DFT results

DFT (LDA) run on IrRhZnSi [F-43m, cubic], (110) face, 8.4 Å film finished: electronic density of states near the Fermi level (within about 0.2 eV) = 0.462 states/eV per atom
hybrid DFT (HSE06) run on B11 TiAu [P4/nmm, tetragonal] finished: electronic density of states near the Fermi level (within about 0.2 eV) = 0.402 states/eV per atom, mean Fermi velocity ⟨vF⟩ = 5.194 10⁵ m/s
DFT (PBEsol) run on Mg8PdAu2 [Immm, orthorhombic], (001) face, 12.5 Å film finished: electronic density of states near the Fermi level (within about 0.2 eV) = 0.385 states/eV per atom
DFT (PBEsol) run on Ag2CuAl [P4mm, tetragonal], (110) face, 6.4 Å film finished: electronic density of states near the Fermi level (within about 0.2 eV) = 0.364 states/eV per atom